GeHISi (space group P3m1, no. 156)
functional: r²SCAN+rVV10
V/N: 24.1 Å^3/atom

K2SiS4 (space group C2/c)
functional: r2SCAN meta-GGA
compression modulus: 16 GPa

BGaGe2O12Si2Tl2 (space group I-4, no. 82), temperature: 300
functional: r2SCAN meta-GGA
highest principal lattice thermal conductivity (LTC) at 300 K from an r2SCAN phonon BTE calculation: 0.92 W/m-K
Tr(κL)/3 of the isotopically pure material at 300 K (BTE, r2SCAN functional): 0.87 W/m-K
4ph scattering rate Γ_4ph normalised by the total rate for heat-carrying modes at 300 K (BTE with r2SCAN force constants): 22.1 %
phonon mean free path at 50% cumulative lattice thermal conductivity at 300 K (BTE, r2SCAN): 6.8 nm
aa component of the lattice thermal conductivity tensor at 300 K (BTE with r2SCAN force constants): 0.84 W/m-K
r2SCAN lattice thermal conductivity κL in the b direction at 300 K from the phonon Boltzmann equation: 0.84 W/m-K

bismuth rhodium telluride BiRhTe (space group P213, no. 198), temperature: 600, bands: hse06, carriers: holes, doping: 19
functional: r²SCAN's bands fitted to HSE06's (with spin-orbit coupling)
SOC-included HSE06 gap of the input bands: 0.28 eV

tetragonal GeP, (110) facet
functional: r2SCAN meta-GGA
surface energy σ: 0.56 J/m^2

Cu2S3SiTeZn (space group Cm, no. 8)
functional: perturbation theory (r²SCAN)
ion-clamped dielectric constant passed to AMSET: 7.7

La3Ni intermetallic (space group Pnma, no. 62)
functional: DFT (PBEsol)
shear modulus: 15 GPa
elastic modulus (E): 41 GPa

CaV4O11 (space group Cmcm)
functional: r2SCAN meta-GGA
V/N: 14.5 Å^3/atom

sodium thulium fluoride NaTmF4 (space group P3, no. 143)
functional: r2SCAN meta-GGA
ΔHf: -4.06 eV per atom

sodium magnesium silicide Na2MgSi (space group P63/mmc, no. 194), temperature: 600, bands: hse06, carriers: holes, doping: 19
functional: r²SCAN's bands fitted to HSE06's (with spin-orbit coupling)
SOC-included HSE06 gap of the input bands: 0.36 eV

Cl6PdTe2 (space group P-1, no. 2)
functional: perturbation theory for phonon-assisted absorption (PBEsol, moved to HSE06's band edges)
phonon-assisted α(ħω = Eg + 0.2 eV, T = 10 K): 333.2 per cm
indirect (phonon-assisted) absorption coefficient slightly above the bandgap: 1540.5 per cm

AsLiSe2 (space group R-3m, no. 166), (10-17) facet
functional: r²SCAN+rVV10
surface energy σ: 0.39 J/m^2

N2Nd3O (space group P-3m1, no. 164)
functional: r2SCAN meta-GGA
shear modulus: 27 GPa
elastic modulus (E): 74 GPa

scandium nickel zinc boride Sc2Ni20ZnB6 (space group Fm-3m, no. 225)
functional: r2SCAN meta-GGA
shear modulus: 95 GPa
elastic modulus (E): 251 GPa

yttrium tungsten oxide YWO4 (space group Cmmm, no. 65)
functional: HSE06, on the structure from r²SCAN+U, of the electrons alone, at long wavelengths
linear birefringence: 0.283
index of refraction: 2.114

O2S2SnY2 (space group R-3m, no. 166)
functional: r2SCAN meta-GGA
shear modulus: 53 GPa
elastic modulus (E): 136 GPa

zinc-blende BeS
functional: an optimally tuned hybrid (PBE-based)
calculated optimally tuned hybrid-functional separation between the lowest direct gap and the fundamental gap: 2.78 eV
optimally tuned αSR: 36.2 %
spread of the Wannier function used for tuning: 1.84 Å²

Mg2ScS3 (space group P-3m1)
functional: r²SCAN+rVV10
photon-energy span of the optically clear window above the lowest-lying plasmon mode: 0.23 eV
photon-energy span of the hyperbolic band: 0.91 eV
chroma C*: 10
perceptual lightness L*: 42
CIELAB a*: -2
yellowness (b*): -10

yttrium copper oxide Y2Cu2O5 (space group Pmmn, no. 59), temperature: 300
functional: HSE06 hybrid DFT
remark: without scattering by spins
κph at 300 K along the most thermally conductive direction, from the BTE at the HSE06 level: 7.11 W/m-K
orientation-averaged phonon thermal conductivity at 300 K excluding phonon-isotope scattering (BTE with the HSE06 hybrid functional): 5.86 W/m-K
lattice thermal conductivity along the a axis at 300 K from the Boltzmann transport equation with HSE06: 5.85 W/m-K
lattice thermal conductivity κb at 300 K from HSE06 BTE calculations: 7.11 W/m-K
lattice thermal conductivity along the c axis at 300 K (BTE, HSE06): 4.58 W/m-K

Al3H2LiO6 (space group R3m, no. 160)
functional: r²SCAN, for one domain at 0 K
magnitude of the longitudinal piezoelectric coefficient d33 along c: 24.9 pC/N

NbVTe2Cl6O2F8 (space group Pm), temperature: 300
functional: self-consistent phonons (a learned potential corrected by r²SCAN+rVV10, on DFT's structure as the potential relaxed it when warm)
SCPH lowest static phonon frequency of the superlattice at 300 K with an interatomic potential corrected to the r2SCAN level: 8 cm⁻¹
lowest cell-doubling ω_static (SCPH, 300 K, r2SCAN-corrected MLP): 8 cm⁻¹
static-limit frequency of the softest q = 0 optical phonon at 300 K from SCPH with a machine-learned force field corrected to r²SCAN: 39 cm⁻¹
lowest optical ω_static(Γ), if polar (SCPH, 300 K, r2SCAN-corrected MLP): 39 cm⁻¹
lattice anharmonicity σ for thermal plus zero-point displacements at 300 K by SCPH with an r2SCAN-corrected machine-learning force field: 0.26
SCPH lattice vibrational free energy at 300 K (r2SCAN-corrected machine-learned force field): 4.2 meV atom⁻¹

Ti2W7Sn (space group P4/mmm)
functional: r²SCAN, with independent particles
film extinction coefficient at 248 nm: 3.33
248 nm refractive index (RI) of the film: 3.04

AsLiNiO4 (space group P4122, no. 91)
functional: r²SCAN+U
compression modulus: 143 GPa

zirconium titanium oxide ZrTi2O6 (space group P1, no. 1)
functional: the Bethe-Salpeter equation (on r²SCAN's bands)
S1 exciton binding energy (BSE): 0.524 eV
exciton singlet–triplet splitting: 69.5 meV
first bright exciton's oscillator strength in its most strongly absorbed polarisation: 1.8 per nm³
first bright exciton's total oscillator strength: 0.59 per nm³
splitting between the lowest singlet and the first non-dark singlet: 0.000 meV
E(first bright exciton) − E(S1): 0.000 meV